Calculated properties

At the r2SCAN meta-GGA level, CuV2O6 (P-1) (+2% uniaxial strain along [001], other dimensions held) (remark: doubtful) shows an average electron effective mass of 3.68 m0.

According to HSE06+D3, TiW2O8 (P-3m1) has an average electron effective mass of 0.83 m0.

At the LAK level, YGe2TaO8 (I-4m2) shows an average electron effective mass of 1.87 m0.

At the r2SCAN meta-GGA level, ZrTiGe2O8 (I-4) (+2.4% biaxial strain in the (001) plane) (remark: doubtful) shows an average electron effective mass of 8.58 m0.

According to r²SCAN+D3(BJ), Ag2Bi2ZrO4Se2 (I4/mmm) has an average electron effective mass of 0.25 m0.

According to rev-vdW-DF2, HfRe2S3Se2Te (Cm) (-1.6% biaxial strain in the (001) plane) (remark: doubtful) has an average electron effective mass of 1.24 m0.

According to vdW-DF, Cd7STe6 (R3m) has an average electron effective mass of 0.07 m0.

At the HSE06+D3(BJ) level, BaP2O4H4 (Ccce) (+1% uniaxial strain along [001]) shows an average electron effective mass of 0.71 m0.

In the lab, Si (phase not stated) shows an electron mass of 0.19 m_e (lowest value of the anisotropic mass). At the MS0 level, open-framework silicon (Si24) shows an average electron effective mass of 0.32 m0.

At the DFT-LDA level, C8H5ClP4 (P-1) shows an average electron effective mass of 1.79 m0.

According to r2SCAN meta-GGA, LuScRh2Te2 (P-4m2) has an average electron effective mass of 0.10 m0.

At the r²SCAN+rVV10 level, C14H14I6Sn (Cc) (at 3 GPa) shows an average electron effective mass of 0.28 m0.

At the mTASK level, InPS3Se (P1) (remark: doubtful) shows an average electron effective mass of 0.85 m0.

According to r2SCAN meta-GGA, Ba2LaTaO6 (R-3) (-1.5% biaxial strain in the (11-20) plane) (remark: doubtful: two programs disagree under PBEsol) has an average electron effective mass of 0.77 m0.

According to r²SCAN+D3(BJ), YBrClI (P-1) (-0.5% uniaxial strain along [010]) (remark: doubtful) has an average electron effective mass of 1.29 m0.

According to HISS, GeH3BrClF (Pnma) has an average electron effective mass of 2.13 m0.

According to v2-sregTM, Rb2BaCd2S4 (C2/m) (on the lattice of Cs2BaCd2S4) has an average electron effective mass of 0.30 m0.

According to r2SCAN meta-GGA, C6H3I3 (P212121) (at 4.5 GPa) has an average electron effective mass of 1.10 m0.

At the r²SCAN+D3(BJ) level, C3H12AlN (R3m) (on the lattice of C3H12GaN) shows an average electron effective mass of 1.60 m0.

At the DFT-LDA level, chalcopyrite AgGaS2 (I-42d) shows an average electron effective mass of 0.12 m0.

According to mTASK, SrAg2Se2 (C2/c) has an average electron effective mass of 0.27 m0.

According to DFT-LDA, Ca2PbCl6 (P-31c) has an average electron effective mass of 3.26 m0.

At the r2SCAN meta-GGA level, Sr2ScAuO6 (Fm-3m) (at 6 GPa) (remark: doubtful) shows an average electron effective mass of 0.50 m0.

According to r2SCAN meta-GGA, MgCd2Hg2Se5 (C2) has an average electron effective mass of 0.07 m0.

At the HSE06 hybrid DFT level, Cd3GeS3Te (Amm2) (-1.5% biaxial strain in the (001) plane) shows an average electron effective mass of 0.40 m0.

According to mBJ, SiC2N4 (Pn-3m) (+2% biaxial strain in the (001) plane) (remark: doubtful) has an average electron effective mass of 0.96 m0.

According to rVV10, C7H8P2O2 (P-1) (remark: doubtful) has an average electron effective mass of 1.07 m0.

According to HSE06 hybrid DFT, KCdInCl6 (P312) has an average electron effective mass of 0.57 m0.

At the MS2 level, boron subarsenide (B6As) (+2.25% shear strain between [0001] and [11-20]) shows an average electron effective mass of 0.33 m0.

At the DFT (PBEsol) level, MgZn5S4Se2 (P3m1) shows an average electron effective mass of 0.16 m0.

At the DFT-LDA level, carbon diselenide (CSe2) (P42/mnm) (at 2 GPa) shows an average electron effective mass of 0.52 m0.

According to rVV10, C17H22B10 (P-1) (at 0.5 GPa) (remark: doubtful) has an average electron effective mass of 4.54 m0.